DFT results

A complex of Ca replacing Ga and Be replacing Ga (Ca_Ga–Be_Ga) in wurtzite GaN (μ_tot(q = -1) = 1 μB, μ_tot(q = -2) = 0 μB) was studied in HISS (remark: the pair isn't bound at some charges; from an extrapolated curve; such barriers missed their lab check, and real ones can be far lower), where its classical h⁺ capture barrier (CCD curve crossing, q_initial = -2) equals 0.46 eV.